Task: estimate the HSE06-D3(BJ)//r2SCAN+rVV10 with a ωB97M-V cluster correction result for the reaction Si-H* + Si2Cl6 → Si-Si(SiCl3)Cl2* + HCl (ligand exchange on a hydrogen-ended surface; SiCl3 = trichlorosilyl) on Si(111) with each surface Si atom capped by one hydrogen atom (1.15 nm² cell) (remark: not checked against measurements).
Answer: transition-state energy above the adsorbed reactants 2.69 eV, energy of the transition state with respect to the infinitely separated reactants 2.23 eV, ΔE‡_rev (adsorbed products → TS) 2.06 eV and overall energy barrier including desorption (largest rise from any state to a subsequent one) 2.69 eV

Q: What does r2SCAN+rVV10 give for the etch step (*O)3SiF + HF(g) → (*O)2SiF2 + *OH (HF breaking the Si-O back bond, with a neighbouring group of the surface as the proton's relay) on OH-terminated a-SiO2, 4.1 OH/nm² (at a site where one Si atom starts bonded to F at 1.59, O at 1.60, O at 1.63, O at 1.63 Å, 1.45 nm² cell) (remark: this method missed its lab check on barriers; one patch of a glass that a learned potential made; one site of one small amorphous model; the reference surface relaxed to a lower form; the surface is metastable, as it has a lower form)?
A: The ΔE‡ relative to the adsorbed state is 1.66 eV, the ETS relative to the separated reactants is 0.96 eV and the barrier height for the reverse reaction is 2.46 eV.

Task: estimate the RPBE//r2SCAN+rVV10 result for the reaction PH3(g) → PH2* + H* (dissociative adsorption) at the two atoms of one dimer (bare Si and bare Si) on clean Si(001)-2×1, with one Ge atom in the nearest like top site that isn't bonded to the site (2.36 nm² cell) (remark: r2SCAN+rVV10 missed its lab check on barriers; the adsorbed state is at another site).
Answer: transition-state energy relative to the adsorbed state 0.74 eV